Simulation summary

[DFT (r2SCAN)] Li₄HgNiO₄ (R-3m): volumetric mass density = 4.96 g/cm^3, energy relative to competing phases = 123 meV per atom, cohesive energy (E_coh) = 3.75 eV per atom
[hybrid DFT (HSE06)] LuCuS₂ (P6₃mc): calculated minimum direct band gap = 3.16 eV
[r2SCAN+U] FePO4 (Cc): formation energy per atom = -2.17 eV per atom [measured: FePO4 (phase not stated): formation enthalpy = -299.6 kcal/mol (298 K)]
[r2SCAN+rVV10] chalcopyrite cadmium silicon arsenide: net spin moment = 0.00 μ_B/atom
[r2SCAN+rVV10] Mn(NH₃)H₂ (C2/m): volumetric mass density = 1.70 g/cm^3, energy relative to competing phases = 68 meV per atom, cohesive energy (E_coh) = 3.02 eV per atom
[DFT (r2SCAN)] EuCo₂P₂ (I4/mmm): volumetric mass density = 7.12 g/cm^3, cohesive energy (E_coh) = 4.59 eV per atom, DOS(E_F) = 0.64 per eV per atom
[hybrid DFT (HSE06)] lutetium oxychloride (R-3m): volume per atom = 20.2 Å³/atom
[DFT (r2SCAN)] GdOsSi (P4/nmm): volume per atom = 19.8 Å³/atom
[r2SCAN+U] MnWF5 (I-4): formation energy per atom = -2.61 eV per atom
[DFT (PBEsol)] Sc₃Pt₄Si₄ (Immm): net spin moment = 0.00 μ_B/atom
[hybrid DFT (HSE06)] Ba₃La₂Al₂O₇(O₂)₂ (I4mm): calculated band gap = 2.63 eV
[hybrid DFT (HSE06)] SrSiB₂O₆ (P1): calculated minimum direct band gap = 7.43 eV
[r2SCAN+rVV10] CsLiSiP₂ (I-4m2): net spin moment = 0.00 μ_B/atom
[DFT (r2SCAN)] barium metatantalate (C2/m): elastic shear modulus = 46 GPa, E-modulus = 118 GPa
[DFT (r2SCAN)] Rb₂ReOF₄ (Cmcm): net spin moment = 0.00 μ_B/atom
[DFT (r2SCAN)] EuPtBi (P6₃/mmc): maximum on-site magnetic moment = 6.75 μB, J_s = 0.95 T, abs(P(E_F)) = 45 %, energy gain of the FM state over the most stable alternative spin configuration = 3 meV per magnetic atom